[PBEsol on HSE06 geometries] AlN, Ca_{Al}-V_{N} pair, charge +1, spin 1/2, about Cs symmetry, nucleus: Ca with 4 N at 2.19 to 2.87 Å, part of the defect, 3.11 Å from the atom with the most spin: quadrupole coupling eQVzz/h of ⁴³Ca = -2.65 MHz, net spin on the atom (in its Voronoi cell) = 0.158 electrons
[RPBE//rev-vdW-DF2] NO on PF3/Rh(111) at a precoverage of 3.0 PF3/nm², 1.01 nm² surface supercell (remark: the same calculation in rev-vdW-DF2 missed its lab check on clean surfaces): adsorption energy (negative if bound) = -1.92 eV, change in adsorption energy from the clean surface (positive if weaker) = 0.09 eV
[r²SCAN] amorphous Ga-Zn-O with Ga:Zn = 1:2, Zn atom (bonded to 4 O; 3.79 Å from the defect) at an O vacancy holding two H (charge +2; as one H on metal and a hydroxyl; the missing O was bonded to 2 Ga and 1 Zn; nearest metals Ga at 1.9 Å, Ga at 1.9 Å, Ga at 2.9 Å, Zn at 3.0 Å and Zn at 3.3 Å) (remark: such values missed their lab check; a learned potential made the glass; the sign means little, as η is near 1): quadrupole coupling C_Q of ⁶⁷Zn = -16.1 MHz, field-gradient asymmetry η = 0.92
[r2SCAN with semicore states] amorphous Ga-Zn-O with Ga:Zn = 2:1, Ga atom (bonded to 4 O at 1.83 to 1.87 Å) (the highest in coupling of 3 such), defect-free, melt-quenched sample 6 (remark: such values missed their lab check; a learned potential made the glass): quadrupole coupling C_Q of ⁷¹Ga = 8.5 MHz
[PBEsol] Mn substituting for Ti at the (131) twin boundary in C54 TiSi2, 1.37 nm⁻² solute, setting a < b < c (remark: the functionals differ on the solute's moment): magnetic moment of the Mn solute = 0.00 μB
[optB88-vdW//rev-vdW-DF2] the reaction Ni(CH3NC(CH3)NCH2)* → Ni* + CH3NC(CH3)NCH2* on Al-terminated NiAl(100) (remark: this method puts whole depositions too far uphill): reaction energy (each species adsorbed separately) = -0.33 eV
[PBE0-D3(BJ)/SMD//B3LYP-D4] aqueous cleavage of the Si-Si bond of SiH2(NH2)-SiH3 (a cluster model of silicon-rich nitride) by OH⁻, microsolvated by 3 extra waters, 1 mol/L etchant, associative route (remark: this method missed its lab check): Gibbs energy barrier at 25 °C (largest rise from the reactants or any minimum reached first) = 38.1 kJ/mol, log10 of the Eyring rate per bond in s⁻¹ (25 °C, 1 mol/L of etchant) = 6.1
[HSE06 (partly with r2SCAN force constants) + T-matrix and Boltzmann transport] alpha-Al2O3 [R-3c], Fe_{Al}, charge state +1, 2 unpaired electrons, free-carrier scattering neglected, defect concentration 1 × 10²⁰ cm⁻³, directionally averaged (remark: the same calculation in r2SCAN missed its lab check on dopants that give free carriers; leaves out scattering by the defect's spin or reorientation; the change in the bonds probably reaches beyond the atoms calculated): lattice thermal conductivity at 300 K (with only the defect's mass change) = 34.6 W/(m K)
[r²SCAN] amorphous In-Ga oxide (In:Ga = 1:1), O atom (neighbours Ga at 2.00 Å (which has 6 O), Ga at 2.01 Å (5 O), In at 2.09 Å (4 O), In at 2.36 Å (6 O)), defect-free, quenched sample 6 (remark: not checked against measurements; a learned potential made the glass): initial-state O 1s binding-energy shift (relative to its element's mean in the defect-free film) = 0.10 eV
[HSE06 on r2SCAN geometries] amorphous Ga-Zn oxide (Ga:Zn = 1:1), Zn atom (bonded to 4 O; 3.85 Å from the defect) at interstitial H (charge +1; as a hydroxyl; nearest metals Ga at 2.4 Å, Zn at 2.5 Å, Ga at 2.6 Å, Zn at 3.1 Å and Zn at 3.1 Å) (remark: such values missed their lab check; a learned potential made the glass; includes a lasting rearrangement of the glass): quadrupole coupling C_Q of ⁶⁷Zn = -32.8 MHz
[r²SCAN] amorphous Ga-Zn-O with Ga:Zn = 1:5, Zn atom (bonded to 4 O; 3.17 Å from the defect) at an O vacancy (charge +2; the missing O was bonded to 1 Ga and 2 Zn; nearest metals Ga at 1.8 Å, Zn at 2.1 Å, Zn at 2.5 Å, Zn at 3.2 Å and Zn at 3.6 Å) (remark: such values missed their lab check; a learned potential made the glass): quadrupole coupling C_Q of ⁶⁷Zn = -23.1 MHz, field-gradient asymmetry η = 0.60
[r2SCAN with semicore states] amorphous In-Zn-O with In:Zn = 2:1, In atom (bonded to 6 O at 2.08 to 2.29 Å), defect-free, melt-quenched sample 3 (remark: such values missed their lab check, which had only other elements; a learned potential made the glass): quadrupole coupling C_Q of ¹¹⁵In = -173 MHz
[r²SCAN] Hf [P63/mmc], Li_{i}: magnetic moment of Li = 0 μB, relaxation volume = 13.4 Å³, shortest Li-Hf distance = 2.28 Å
[r2SCAN ΔSCF on HSE06 geometries] SiO2 on the polar faces of GaN, N atom (bonded to 4 Ga at 1.91 to 1.99 Å; 2.1 Å from the defect's centre; 1.5 Å into the GaN from the interface at the Ga face (0001) of GaN) at a Ga dangling bond (backed by three N) with added O (charge -1; 0.2 Å into the GaN from the interface at the Ga face (0001) of GaN) in a stack (remark: atoms' shifts narrowly missed their lab check; one small model of the interface): core-level N 1s binding-energy shift (relative to the same atom without the defect) = -0.91 eV
[RPBE] S diffusion along the Σ3 (111)[1-10] symmetric tilt grain boundary in fcc Ir (remark: the same calculation in r2SCAN missed its lab check; the defect probably lies lower away from the boundary): activation energy in the easiest direction minus the bulk's = -0.09 eV, activation energy in the easiest direction minus the bulk's, plus the segregation energy = -0.28 eV
[HSE06] TiZrPb2O6 [R3m], Cd_{Zr} (remark: this charge state isn't settled): distance from the Cd atom to its nearest neighbour, O (charge +2) = 2.11 Å, displacement of the Cd atom from the lattice site (charge +2) = 0.17 Å, distance from the Cd atom to its nearest neighbour, O (charge -2) = 2.14 Å, displacement of the Cd atom from the lattice site (charge -2) = 0.12 Å
[LAK on r2SCAN geometries] amorphous oxide with a metal composition of In:Ga:Zn = 2:3:1, Ga atom (bonded to 4 O; 3.22 Å from the defect) at interstitial H (charge -1; as a hydroxyl; nearest metals Zn at 2.3 Å, Ga at 2.5 Å, In at 2.7 Å, In at 3.0 Å and Ga at 3.1 Å) (remark: such values missed their lab check; a learned potential made the glass; it may ionize in a larger cell; metals trap two of the electrons, and in HSE06 such forms are almost never as stable as charge +1; includes a lasting rearrangement of the glass): quadrupole coupling C_Q of ⁷¹Ga = 18.3 MHz
[PBE0-D3(BJ)//ωB97X-D3(BJ)] gas-phase dissociative electron attachment e⁻ + Cu(nacnac)(CNMe) → Cu(CNMe)⁻ (as loosely held pieces) + nacnac, CNMe: methyl isocyanide, nacnac: N,N'-dimethyl-2,4-pentanediiminato (remark: not checked against measurements): thermochemical threshold energy at 0 K = 3.39 eV
[HISS] oxygen vacancy (V_O) in the vicinity of the Al2O3/In0.5Ga0.5As(110) interface, 5.5 Å into the amorphous Al2O3 from interface 2, the lower (110) face of In0.5Ga0.5As against Al2O3, at a site bonded to 3 Al, Fermi level at the VBM of In0.5Ga0.5As, against O2 molecules (remark: one site in one model; not checked against measurements): formation energy (charge 0) = 6.90 eV
[RPBE] Ge, Al_{Ge}-As_{Ge} pair, at the experimental lattice parameters, charge state 0, C_3v symmetry: mean distance from Al to 3 Ge neighbours (for the defect's Al, 64-site cell, one k-point) = 2.434 Å
[HSE06] InP, Ni_{In}, lowest-energy configuration for each charge state: change in formation energy at a hydrostatic volume change of -1.5% (charge 0) = -124 meV, change in formation energy at a hydrostatic volume change of +1.5% (charge 0) = 117 meV, change in formation energy at -2% biaxial strain in the (001) plane in the most favourable orientation (charge 0) = -162 meV, change in formation energy at +2% biaxial strain in the (001) plane in the most favourable orientation (charge 0) = 139 meV, change in formation energy at -1% strain under uniaxial stress along [110] in the most favourable orientation (charge 0) = -39 meV, change in formation energy at +1% strain under uniaxial stress along [110] in the most favourable orientation (charge 0) = 35 meV
[rev-vdW-DF2] interstitial F in the Mo(100) subsurface, fluorine overlayer of 10.1 atoms/nm² (8 per cell), most loosely bound atom at its most stable interstitial site 2.15–4.3 Å deep, others left adsorbed (remark: this method missed its lab check on pure metals): energy relative to F on the surface = 5.53 eV
[r²SCAN] amorphous oxide with a metal composition of In:Ga:Zn = 2:1:3, O atom (bonded to 2 In and 2 Zn; 3.42 Å from the defect) at interstitial H (charge -1; as a hydroxyl; nearest metals Zn at 2.5 Å, In at 2.7 Å, Zn at 2.7 Å, Zn at 2.8 Å and In at 3.1 Å) (remark: such values missed their lab check; a learned potential made the glass; metals trap two of the electrons, and in HSE06 such forms are almost never as stable as charge +1; includes a lasting rearrangement of the glass): quadrupole coupling C_Q of ¹⁷O = -3.61 MHz, field-gradient asymmetry η = 0.52
[PBEsol on HSE06 geometries] rutile GeO2 [P42/mnm], Rh_{Ge}, charge +1, spin 1, about D2h symmetry, nucleus: Ge with 6 O at 1.87 to 1.95 Å, 3.47 Å from the atom with the most spin, mean of 4 alike (remark: the isotropic part lacks core polarization): isotropic ⁷³Ge hyperfine coupling a = 1.16 MHz, axial ⁷³Ge hyperfine coupling b (A∥ = a + 2b) = -0.02 MHz